DFT results

[r²SCAN] Zn4Au2Pt3Rh3 (space group I4/mmm), -1.6% uniaxial deformation along [001]: density of states within about 0.4 eV of the Fermi level = 0.631 states/eV per atom, energy relative to the unstrained cell = 0.685 meV/atom, uniaxial stress, positive in tension = -0.884 GPa
[HISS] HfTe (space group Pnma): density of states within about 0.4 eV of the Fermi level = 0.263 states/eV per atom
[HSE] Ag2C (space group Fm-3m): density of states within about 0.4 eV of the Fermi level = 0.451 states/eV per atom
[LDA] Ti6Mo2CuNi3 (space group I4mm): density of states within about 0.4 eV of the Fermi level = 1.110 states/eV per atom
[HISS] NbV2 (space group Fd-3m): density of states within about 0.4 eV of the Fermi level = 1.001 states/eV per atom
[r²SCAN] SnNi3 (space group I4/mmm): density of states within about 0.4 eV of the Fermi level = 0.887 states/eV per atom
[TM] In3SbSeS (space group Cmcm): density of states within about 0.4 eV of the Fermi level = 0.322 states/eV per atom
[HSE] HgAg4Sr (space group P-6m2): density of states within about 0.4 eV of the Fermi level = 0.320 states/eV per atom, highest zone-centre vibration of the computed cell = 178.5 cm⁻¹
[GGA-PBEsol] GaPt (space group Pm-3m): density of states within about 0.4 eV of the Fermi level = 0.425 states/eV per atom, highest zone-centre vibration of the computed cell = 182.3 cm⁻¹
[r²SCAN] Sc6CoPtCu4 (space group C2/m): density of states within about 0.4 eV of the Fermi level = 0.645 states/eV per atom, highest zone-centre vibration of the computed cell = 268.8 cm⁻¹, energy of mixing from Sc3CoCu2 and Sc3PtCu2 in the Cmmm structure = 15.33 meV/atom
[BEEF-vdW] ordered ScTe0.5Se1.5 (space group Cm): density of states within about 0.4 eV of the Fermi level = 0.310 states/eV per atom, energy of mixing from ScTe2 and ScSe2 in the Immm structure = -17.63 meV/atom
[OFR2] Ga2Rh2YC (space group Fmmm): density of states within about 0.4 eV of the Fermi level = 0.600 states/eV per atom
[HSE12s] In3Ru6TaZr2 (space group Cmmm): density of states within about 0.4 eV of the Fermi level = 0.298 states/eV per atom
[GGA-PBEsol] AuAg2Pd6Mg3 (space group C2/m): density of states within about 0.4 eV of the Fermi level = 0.423 states/eV per atom
[GGA-PBEsol] ordered Hf0.5Zr0.5V5 (space group C2/m), +1.6% (001) biaxial strain: density of states within about 0.4 eV of the Fermi level = 1.609 states/eV per atom, mean in-plane stress, positive in tension = 1.944 GPa
[r2SCAN+SOC] ordered PtAl0.75Ga0.25Ge (space group P-43m) (remark: doubtful): density of states within about 0.4 eV of the Fermi level = 0.355 states/eV per atom